r2SCAN+U gives Br₃Cl₃FeRu (P3, trigonal) a volume of 26.9 Å³ per atom.

r2SCAN predicts that gamma-FeO(OH) (Cmc21) has a magnetic moment of 0.00 μB per atom.

r2SCAN predicts that HgK₂Sn (Cmcm, orthorhombic) has a formation energy of -0.33 eV per atom.

HSE06 gives Br₆Ca₃Sb (P3̄m1, trigonal) a calculated band gap of 2.00 eV.

r2SCAN gives Sc₃Tl (Pm3̄m, cubic) a largest atomic moment of 0.50 μB, a magnetisation of 0.24 T, a size of the spin polarisation at Fermi level of 80 % and a lead of parallel spins over the best other order of 18 meV per magnetic atom.

PBEsol predicts that Ge₂Lu₂O₇ (C2/m, monoclinic) has a magnetic moment of 0.00 μB per atom.

r2SCAN predicts that B₂Os₂Y (Fddd, orthorhombic) has a bulk modulus of 211 GPa.

rev-vdW-DF2 predicts that BiInTe3 (P3m1) has a magnetic moment of 0.00 μB per atom.

PBE gives Zr3GeB4 (P-6m2) a shear modulus of 141.3 GPa and a Young's modulus of 338 GPa.

r2SCAN predicts that IrKPt₂S₆ (C2/m, monoclinic) has a calculated band gap of 1.50 eV.

HSE06 predicts that CrF₆Ni (I4/m, tetragonal) has a calculated least direct gap of 3.07 eV and a density of 3.49 g/cm³.

HSEsol predicts that AgBr₂ (I4̄, tetragonal) has a calculated band gap of 1.10 eV.

r2SCAN+U predicts that melilite-type CoK₂O₇V₂ has a volume of 16.6 Å³ per atom.

r2SCAN gives AuCsNa₂Te₂ (I4/mmm, tetragonal) a volume of 39.5 Å³ per atom.

r2SCAN predicts that Ca₃EuO₄ (P4/mmm, tetragonal) has a shear modulus of 77 GPa and a Young's modulus of 188 GPa.

r2SCAN gives BeSiU (P6₃/mmc, hexagonal) a largest atomic moment of 2.19 μB, a magnetisation of 0.00 T, a size of the spin polarisation at Fermi level of 0.0 % and a lead of parallel spins over the best other order of -56 meV per magnetic atom.